DFT results

Au₄BiSb (Amm2, #38) was studied in r2SCAN, where its Au-site Vzz equals 11.9 ×10²¹ V/m², its asymmetry parameter of the electric field gradient at Au equals 0.35, its magnitude of the Au quadrupole coupling constant equals 157 MHz and its highest zero-field quadrupole resonance frequency of the Au nuclei equals 80.1 MHz. Within HSE06+SOC, p-type carriers in CdO₄Pd₃ (Pm-3n, #223) is found to have a thermopower at 600 K for a doping level of 1e+18 cm⁻³ of -58 μV K⁻¹, a thermopower at 600 K for a doping level of 1e+19 cm⁻³ of 283 μV K⁻¹, a thermopower at 600 K for a doping level of 1e+20 cm⁻³ of 328 μV K⁻¹ and a thermopower at 600 K for a doping level of 1e+21 cm⁻³ of 173 μV K⁻¹. An O-on-N substitution (O(N)) in BCa₃N₃ (P4/mmm, #123) (growth environment most conducive to this defect, lattice site 1c (0.5, 0.5, 0)) was studied in r2SCAN with HSE06 band edges, where its ΔEf(q = 0) with the Fermi energy at the VBM equals 0.07 eV. Hf₃In₂PdPt₂Zn (Amm2, #38) was studied in r2SCAN, where its Pt-site Vzz equals 32.2 ×10²¹ V/m² and its asymmetry parameter of the electric field gradient at Pt equals 0.35. Within HSE06, TiSi(001)/Si(111) interface with interstitial Cl (1.95×10¹⁴ cm⁻²) (remark: another sort of site lies lower; the contact is strongly strained; an idealized interface; the same calculation in r2SCAN failed its lab check) is found to have an energy of an interstitial in Si away from the interface, relative to the main interface site of 0.95 eV, an energy change on moving from the main interface site to an interstitial site in the interface of 0.00 eV, an energy change on moving the impurity from the main interface site to the Si site in the first atomic layer of TiSi of -1.04 eV and an energy of an interstitial in TiSi away from the interface, relative to the main interface site of 2.00 eV. Within r2SCAN, Ba₅BiIn₂ (I4/mcm, #140) is found to have a magnitude of the Bi quadrupole coupling constant of 76.9 MHz and a highest zero-field quadrupole resonance frequency of the Bi nuclei of 12.8 MHz. IrLa₂MgSr (P4/mmm, #123) was studied in r2SCAN, where its La-site Vzz equals -8.75 ×10²¹ V/m² and its asymmetry parameter of the electric field gradient at La equals 0.31. GaMn₃Ti₄ (Pmmm, #47) was studied in r2SCAN, where its magnon energy bandwidth equals 495 meV. Within r2SCAN+U+rVV10, Br₆CrSnTl₂ (P-1, #2) is found to have an electron effective mass for density of states calculations of 4.8 mₑ, a conduction-band effective DOS at room temperature of 2.6e+20 cm^-3, a ΔE to next CB (same spin) of 1.31 eV, a mh* of 1.7 mₑ, a hole density-of-states effective mass of 2.2 mₑ and a Nv at room temperature of 8.1e+19 cm^-3. Within r2SCAN+SOC, Fe₂PdV (P4/mmm, #123) is found to have a magnetocrystalline anisotropy constant of 0.67 MJ/m³, a magnetic anisotropy energy (MAE) of 0.073 meV per magnetic atom, a μ₀H_a of 2.7 T, a magnetic hardness parameter κ of 1.49 and a theoretical (BH)_max of 75 kJ/m³. Cu2HgGeTe2Se2 (C2) was studied in r2SCAN+rVV10, where its √⟨u²⟩ per Cartesian component for Cu at 0 K equals 0.053 Å, its √⟨u²⟩ per Cartesian component for Hg at 0 K equals 0.044 Å, its √⟨u²⟩ per Cartesian component for Ge at 0 K equals 0.043 Å, its √⟨u²⟩ per Cartesian component for Te at 0 K equals 0.040 Å and its √⟨u²⟩ per Cartesian component for Se at 0 K equals 0.044 Å. the MAX-phase Ti₂AlN(0001)/α-BiTaO₄(100) interface was studied in r2SCAN+rVV10 with HSE06 band edges (remark: this method failed a lab check: a barrier's change between two metals on one substrate), where its Schottky barrier to the conduction band equals 0.29 eV.